DFT results

compound, space group, system, method, result
Fe5Pt6Ga intermetallic, Immm, (1 2 3) facet, r²SCAN, WF 4.88 eV
Ca7Bi3O2 (calcium bismuth oxide), Cmmm, -, r²SCAN+rVV10, E_f -1.70 eV atom⁻¹
SrAl2O4, P21, interstitial Co, r²SCAN, binding energy (BE) of one additional Co atom -4.10 eV; ΔV on adding one Co atom 7.8 Å^3; total magnetic moment of the cell with one extra Co atom relative to the pristine cell 1 μ_B
wurtzite-stannite MgCu2SiS4, -, -, r²SCAN, hole effective mass in the heaviest direction 3.99 mₑ; VB1–VB2 splitting at the VBM 0.14 eV; minimum splitting between the top two valence bands near the VBM 0.10 eV; splitting between the spin-up and spin-down valence band maxima 0.00 eV
Hf3Al2N (hafnium aluminum nitride), P4132, -, r²SCAN, ΔE for the lowest-energy site swap of two unlike atoms 2.41 eV
NiCuSb2, P-3m1, -, r²SCAN, bulk modulus K 102 GPa
MnNiP2 (manganese nickel phosphide), Pmc21, no spin, r²SCAN, bulk modulus K 191 GPa
LaPd2Ge (lanthanum palladium germanide), Pnma, -, r²SCAN, bulk modulus K 108 GPa